crystal	case	theory	remark	result
InGaZnO4 with an amorphous structure	O atom (bonded to 2 In, 1 Ga and 1 Zn at 1.84 to 2.41 Å), defect-free, melt-quenched sample 3	LAK on r2SCAN geometries	such values missed their lab check; a learned potential made the glass	quadrupole coupling C_Q of ¹⁷O -3.21 MHz
amorphous 10:1:1 indium-gallium-zinc oxide	O atom (bonded to 4 In at 2.14 to 2.28 Å), defect-free, melt-quenched sample 4	LAK on r2SCAN geometries	such values missed their lab check; a learned potential made the glass	quadrupole coupling C_Q of ¹⁷O -2.16 MHz
amorphous 2:2:1 indium-gallium-zinc oxide	O atom (bonded to 3 Ga at 1.83 to 1.89 Å), defect-free, melt-quenched sample 2	LAK on r2SCAN geometries	such values missed their lab check; a learned potential made the glass	quadrupole coupling C_Q of ¹⁷O 4.86 MHz
amorphous gallium zinc oxide with an atomic Ga:Zn ratio of 1:5	O atom (bonded to 3 Zn; 3.26 Å from the defect) at an O vacancy holding one H (charge +1; as H on metal; the missing O was bonded to 4 Zn; nearest metals Zn at 1.7 Å, Zn at 2.1 Å, Zn at 2.7 Å, Zn at 2.7 Å and Ga at 3.2 Å)	r2SCAN	such values missed their lab check; a learned potential made the glass	quadrupole coupling C_Q of ¹⁷O 4.50 MHz; field-gradient asymmetry η 0.18
amorphous In-Ga-Zn oxide (In:Ga:Zn = 3:2:1)	O atom (bonded to 3 In and 1 Ga; 3.46 Å from the defect) at an O vacancy (charge +2; the missing O was bonded to 2 In and 2 Ga; nearest metals In at 2.2 Å, Ga at 2.2 Å, Ga at 2.3 Å, In at 2.4 Å and In at 3.0 Å)	r2SCAN	such values missed their lab check; a learned potential made the glass; includes a lasting rearrangement of the glass	quadrupole coupling C_Q of ¹⁷O -1.37 MHz; field-gradient asymmetry η 0.60
amorphous indium zinc oxide with an atomic In:Zn ratio of 1:5	O atom (bonded to 1 In and 3 Zn; 2.86 Å from the defect) at an O vacancy holding one H (charge +1; as H on metal; the missing O was bonded to 4 Zn; nearest metals Zn at 1.8 Å, Zn at 1.8 Å, Zn at 2.4 Å, Zn at 2.9 Å and Zn at 3.1 Å)	LAK on r2SCAN geometries	such values missed their lab check; a learned potential made the glass	quadrupole coupling C_Q of ¹⁷O 2.27 MHz
amorphous In-Ga oxide (In:Ga = 1:5)	O atom (bonded to 3 Ga; 3.76 Å from the defect) at interstitial H (charge -1; as a hydroxyl; nearest metals Ga at 2.4 Å, Ga at 2.7 Å, In at 2.7 Å, Ga at 2.9 Å and Ga at 3.6 Å)	LAK on r2SCAN geometries	such values missed their lab check; a learned potential made the glass; metals trap two of the electrons, and in HSE06 such forms are almost never as stable as charge +1; includes a lasting rearrangement of the glass	quadrupole coupling C_Q of ¹⁷O 4.61 MHz
amorphous 3:1:2 indium-gallium-zinc oxide	O atom (bonded to 1 In, 1 Ga and 2 Zn; 3.84 Å from the defect) at an O vacancy holding two H (charge +2; as one H on metal and a hydroxyl; the missing O was bonded to 4 In; nearest metals In at 2.0 Å, In at 2.2 Å, In at 2.3 Å, In at 2.5 Å and Ga at 3.5 Å)	r2SCAN	such values missed their lab check; a learned potential made the glass; includes a lasting rearrangement of the glass	quadrupole coupling C_Q of ¹⁷O 3.17 MHz; field-gradient asymmetry η 0.52
amorphous 2:3:1 indium-gallium-zinc oxide	O atom (bonded to 1 In, 1 Ga and 1 Zn; 2.78 Å from the defect) at an O vacancy holding two H (charge 0; as two H on metals; the missing O was bonded to 2 In, 1 Ga and 1 Zn; nearest metals In at 1.8 Å, Ga at 2.1 Å, Zn at 2.4 Å, In at 2.4 Å and In at 3.4 Å)	HSE06 on r2SCAN geometries	such values missed their lab check; a learned potential made the glass	quadrupole coupling C_Q of ¹⁷O 5.83 MHz
amorphous In-Ga-Zn oxide (In:Ga:Zn = 1:2:1)	O atom (bonded to 1 Ga and 3 Zn; 3.62 Å from the defect) at an O vacancy holding one H (charge +1; as H on metal; the missing O was bonded to 1 In, 1 Ga and 1 Zn; nearest metals Ga at 1.8 Å, In at 2.1 Å, Zn at 2.5 Å, Ga at 2.8 Å and Zn at 3.4 Å)	r2SCAN	such values missed their lab check; a learned potential made the glass	quadrupole coupling C_Q of ¹⁷O -3.65 MHz; field-gradient asymmetry η 0.66
amorphous 2:1:1 indium-gallium-zinc oxide	O atom (neighbours Zn at 1.92 Å (which has 4 O), In at 2.06 Å (6 O), In at 2.13 Å (6 O), In at 2.23 Å (5 O); 3.37 Å from the defect) at an O vacancy holding one H (charge -1; as H on metal; the missing O was bonded to 1 In and 2 Ga; nearest metals Ga at 1.9 Å, In at 2.0 Å, Ga at 2.7 Å, Zn at 3.1 Å and Zn at 3.3 Å)	LAK on r2SCAN geometries	such values missed their lab check; a learned potential made the glass; it may ionize in a larger cell; metals trap two of the electrons, and in HSE06 such forms are almost never as stable as charge +1	quadrupole coupling C_Q of ¹⁷O -1.56 MHz; field-gradient asymmetry η 0.39
amorphous In-Ga-Zn oxide (In:Ga:Zn = 2:1:2)	O atom (bonded to 1 Ga and 3 Zn; 2.64 Å from the defect) at an O vacancy holding one H (charge +1; as H on metal; the missing O was bonded to 2 In and 2 Zn; nearest metals Zn at 1.8 Å, Zn at 1.9 Å, In at 2.2 Å, In at 2.6 Å and Ga at 3.4 Å)	HSE06 on r2SCAN geometries	such values missed their lab check; a learned potential made the glass; the sign means little, as η is near 1	quadrupole coupling C_Q of ¹⁷O -2.14 MHz
amorphous 3:1:1 indium-gallium-zinc oxide	O atom (bonded to 3 In and 1 Zn; 3.23 Å from the defect) at an O vacancy holding two H (charge 0; as two H on metals; the missing O was bonded to 3 In and 1 Ga; nearest metals Ga at 1.8 Å, In at 2.3 Å, In at 2.7 Å, In at 2.7 Å and In at 3.4 Å)	HSE06 on r2SCAN geometries	such values missed their lab check; a learned potential made the glass	quadrupole coupling C_Q of ¹⁷O 2.74 MHz
amorphous In-Ga oxide (In:Ga = 1:1)	O atom (bonded to 4 In at 2.15 to 2.48 Å), defect-free, quenched sample 3	HSE06 on r2SCAN geometries	such values missed their lab check; a learned potential made the glass	quadrupole coupling C_Q of ¹⁷O 3.00 MHz
amorphous 1:3:6 indium-gallium-zinc oxide	O atom (bonded to 1 In, 1 Ga and 2 Zn; to 1 In, 1 Ga and 1 Zn without the defect; 3.91 Å from the defect) at interstitial H (charge -1; as a hydroxyl; nearest metals Zn at 2.4 Å, Zn at 2.4 Å, Zn at 2.6 Å, Ga at 2.7 Å and Ga at 2.8 Å)	HSE06 on r2SCAN geometries	such values missed their lab check; a learned potential made the glass; metals trap two of the electrons, and in HSE06 such forms are almost never as stable as charge +1; includes a lasting rearrangement of the glass; the sign means little, as η is near 1	quadrupole coupling C_Q of ¹⁷O -3.39 MHz
amorphous 4:2:3 indium-gallium-zinc oxide	O atom (bonded to 2 In and 1 Zn at 1.90 to 2.17 Å), defect-free, melt-quenched sample 4	r2SCAN with semicore states	such values missed their lab check; a learned potential made the glass	quadrupole coupling C_Q of ¹⁷O 6.20 MHz
amorphous 4:1:1 indium-gallium-zinc oxide	O atom (bonded to 2 In and 1 Ga; 2.63 Å from the defect) at interstitial H (charge -1; as H on metal; nearest metals Zn at 1.7 Å, In at 2.1 Å, Ga at 2.2 Å, In at 3.2 Å and In at 3.7 Å)	HSE06 on r2SCAN geometries	such values missed their lab check; a learned potential made the glass; usually not the lowest form at this charge; includes a lasting rearrangement of the glass	quadrupole coupling C_Q of ¹⁷O 4.57 MHz
amorphous indium zinc oxide with an atomic In:Zn ratio of 1:1	O atom (of a hydroxyl; neighbours In at 2.15 Å (which has 6 O), In at 2.16 Å (5 O), In at 2.64 Å (6 O); H at 0.970 Å; 0.97 Å from the defect) at interstitial H (charge +1; as a hydroxyl; nearest metals In at 2.5 Å, In at 2.6 Å, In at 2.9 Å, In at 3.2 Å and Zn at 3.2 Å)	LAK on r2SCAN geometries	such values missed their lab check; a learned potential made the glass; includes a lasting rearrangement of the glass	quadrupole coupling C_Q of ¹⁷O -6.63 MHz; field-gradient asymmetry η 0.50
amorphous 5:1:3 indium-gallium-zinc oxide	O atom (bonded to 3 In; 2.69 Å from the defect) at an O vacancy (charge +2; the missing O was bonded to 4 In; nearest metals In at 2.1 Å, In at 2.4 Å, In at 2.5 Å, In at 2.6 Å and Zn at 3.7 Å)	r2SCAN	such values missed their lab check; a learned potential made the glass	quadrupole coupling C_Q of ¹⁷O 5.04 MHz; field-gradient asymmetry η 0.35
amorphous gallium zinc oxide with an atomic Ga:Zn ratio of 1:2	O atom (bonded to 2 Ga and 1 Zn at 1.82 to 1.98 Å) (the higher in coupling of 2 such), defect-free, melt-quenched sample 1	r2SCAN with semicore states	such values missed their lab check; a learned potential made the glass	quadrupole coupling C_Q of ¹⁷O 6.07 MHz
amorphous 1:1:2 indium-gallium-zinc oxide	O atom (bonded to 2 In, 1 Ga and 1 Zn; 3.39 Å from the defect) at an O vacancy holding one H (charge +1; as H on metal; the missing O was bonded to 2 In and 2 Zn; nearest metals Zn at 1.9 Å, In at 2.1 Å, In at 2.5 Å, Zn at 3.0 Å and Ga at 3.4 Å)	HSE06 on r2SCAN geometries	such values missed their lab check; a learned potential made the glass; the sign means little, as η is near 1	quadrupole coupling C_Q of ¹⁷O -2.10 MHz